DFT results

compound & space group & system & method & remark & result \\
\hline
TiSnS₃Se & #44 & Sb at the Se position, 1 in every 6 substituted & r²SCAN+SOC & - & density of states N(E) averaged over approximately EF ± 0.4 eV 0.244 states/eV per atom \\
La₅Ir₂Sn & #69 & neutral vacancy on the La sublattice (3-fold site), 32 atoms per supercell & r²SCAN+SOC & - & density of states N(E) averaged over approximately EF ± 0.4 eV 0.857 states/eV per atom \\
Ba2Sr7 & P-3m1 & neutral Sr vacancy (next to 3 Ba and 5 Sr), 36-atom cell & DFT-PBEsol & - & density of states N(E) averaged over approximately EF ± 0.4 eV 1.410 states/eV per atom \\
Ti₈Nb₂CrSb₅ & #5 & Bi at the Sb position (next to 2 Nb and 8 Ti), 1 in every 10 substituted & OFR2 & - & density of states N(E) averaged over approximately EF ± 0.4 eV 0.868 states/eV per atom \\
niobium diselenide (NbSe₂) & #194 & - & OFR2 & - & density of states N(E) averaged over approximately EF ± 0.4 eV 0.620 states/eV per atom \\
LaSnSe & #129 & neutral Se antisite on the Sn site, 24 atoms per supercell & DFT-HSE06 & - & density of states N(E) averaged over approximately EF ± 0.4 eV 0.361 states/eV per atom \\
RuIrCuAl & P4mm & Ag substituting for Cu, 1 in 8 & DFT-HSE06 & - & density of states N(E) averaged over approximately EF ± 0.4 eV 0.492 states/eV per atom \\
ScPt2Zn & I4/mmm & neutral Pt-on-Zn antisite, 32-atom cell & DFT-r2SCAN & - & density of states N(E) averaged over approximately EF ± 0.4 eV 0.281 states/eV per atom \\
hafnium triselenide (HfSe₃) & #11 & Ru at the Se position (site 3 of 3), 1 in every 24 substituted & rVV10 & - & density of states N(E) averaged over approximately EF ± 0.4 eV 0.291 states/eV per atom \\
Mg₃Pd₄Sb & #166 & neutral vacancy on the Mg sublattice (8-fold site), 32 atoms per supercell & r²SCAN+D3(BJ)-ATM & - & density of states N(E) averaged over approximately EF ± 0.4 eV 0.313 states/eV per atom \\
Fe₃Al₂Si & #194 & neutral vacancy on the Fe sublattice, 36 atoms per supercell & DFT-PBEsol & - & density of states N(E) averaged over approximately EF ± 0.4 eV 0.663 states/eV per atom; DOS spin polarization near EF -31.74 %; total spin moment ms of the cell 23.16 Bohr magnetons; largest local spin magnetic moment μ_spin 1.522 Bohr magnetons \\
Pd₂Ag₇ & #162 & Au at the Ag position (next to 10 Ag and 2 Pd), 1 in every 21 substituted & SG4 & doubtful & density of states N(E) averaged over approximately EF ± 0.4 eV 0.359 states/eV per atom \\
RhNiP & #129 & - & DFT-HSE06 & - & density of states N(E) averaged over approximately EF ± 0.4 eV 0.091 states/eV per atom \\
ordered MoReS₂.₅Te₁.₅ & #6 & - & HISS & - & density of states N(E) averaged over approximately EF ± 0.4 eV 0.305 states/eV per atom \\
Ni3Al8 & C2/m & neutral Al vacancy (site 4 of 4), 33-atom cell & DFT-PBEsol & - & density of states N(E) averaged over approximately EF ± 0.4 eV 0.476 states/eV per atom \\
MgScNi₄ & #216 & neutral Mg antisite on the Ni site, 24 atoms per supercell & DFT-r2SCAN & - & density of states N(E) averaged over approximately EF ± 0.4 eV 0.712 states/eV per atom \\